First-principles data

With r2SCAN+rVV10, we obtain for a free-standing HfO₂ slab (parent phase: cubic Fm-3m, orientation: (110), cation layers: 7) (symmetry-restricted, without adsorbates) (remark: not checked against measurements; keeps its phase only while its symmetry is held) a surface stress along the cell's 5.04 Å edge (positive if tensile) of -2.29 N/m, a surface stress perpendicular to the cell's 5.04 Å edge (positive if tensile) of 6.67 N/m and a magnitude of the shear surface stress along the cell's 5.04 Å edge of 0.02 N/m.